PBEsol ΔSCF on r2SCAN geometries run on amorphous HfO2 film with TiN(001) top and bottom electrodes and 5.2 × 10¹⁴ cm⁻² of extra oxygen, O atom (bonded to 4 Hf at 2.19 to 2.32 Å; 3.4 Å from the defect's centre; 4.9 Å into the amorphous HfO2 from the electrode's outer plane) at N on O's site (2.1 Å into the amorphous HfO2 from the electrode's outer plane) in a stack (remark: atoms' shifts narrowly missed their lab check; one small model of the interface; the stack has a lower, rebuilt form) finished: ΔBE (O 1s, same atom, with defect minus without) = -0.13 eV, ΔEB^initial(O 1s) vs. the same atom without the defect = -0.12 eV, screening part of the defect-induced O 1s core-level shift (same atom, with vs. without the defect) = -0.01 eV
PBEsol ΔSCF on r2SCAN+rVV10 geometries run on bare Co(0001), Si atom (in Cl2Si; bonded to 2 Cl, and to 3 Co of the surface) of reacted Si2Cl6 (split into Cl3Si2 (on Co) and 3 × Cl (on Co)), coverage 1.19 per nm² (remark: not checked against measurements; other products may be lower) finished: EB(Si 2p3/2) + Φ(adsorbate-free surface) − EB(Si 2p3/2, Si bonded to 3 Cl and Si in Si2Cl6 gas) = -3.22 eV
r2SCAN meta-GGA run on wurtzite GaN (P63mc), Ag on Ga's site, in its lowest form at each charge (remark: not checked against measurements) finished: lowest principal value of the elastic dipole tensor for q = -2, EF = E_VBM (positive = expansive) = 9.4 eV, P2 (principal elastic dipole components ordered P1 ≤ P2 ≤ P3, positive = expansive), q = -2, EF = E_VBM = 9.4 eV, elastic dipole tensor, max. principal value (q = -2, EF at VBM, > 0 for expansion) = 15.7 eV
transition-state theory with Eckart tunneling on PW6B95-D3(BJ)//ωB97X-D3(BJ) run on gas-phase reaction Ru(cyclo[CHCHCHCHN])(EtCp) + Si(OH)(OSiH3)3 → Ru(EtCp)(OH) + Si(OSiH3)3(cyclo[NCHCHCHCH]), second reactant: a molecular model of a lone silanol; surface modeled: silica (remark: not checked against measurements; in ωB97M-V at 300 °C it's limited by the products' separation, so only an upper bound) finished: log10 k_HPL at 100 °C (k in cm³/molecule/s) = -39.7, log10 k_HPL at 200 °C (k in cm³/molecule/s) = -33.2, log10 k_HPL at 300 °C (k in cm³/molecule/s) = -28.9, log10 k_HPL at 400 °C (k in cm³/molecule/s) = -26.0
rev-vdW-DF2//r2SCAN+rVV10 run on (3-aminopropyl)triethoxysilane adsorbed on β-Si3N4(0001) with 6.0 F and 6.0 NH per nm², adsorbed as the whole molecule, 0.67 per square nanometre (remark: not checked against measurements) finished: adsorbate binding energy Eb (more negative = stronger binding) = -0.81 eV
ωB97M-V//ωB97X-D3(BJ) run on the gas-phase dissociation HN3⁻ → NNN + H⁻, parent molecule: hydrazoic acid (remark: not checked against measurements; the ion is at best metastable) finished: energy change on dissociation at 0 K = 2.96 eV
PBE0-D3(BJ)//ωB97X-D3(BJ) run on reaction TaF5(g) → TaF4(g) + F(g) (remark: not checked against measurements) finished: BDE(0 K) = 5.88 eV
optB88-vdW//rev-vdW-DF2 run on surface reaction HN(CH3)2_ads → N(CH3)2_ads + H_ads on HfN(100), Hf/N termination (remark: not checked against measurements; the program warned about an electronic state) finished: reaction energy at infinite separation of the adsorbed species = -0.60 eV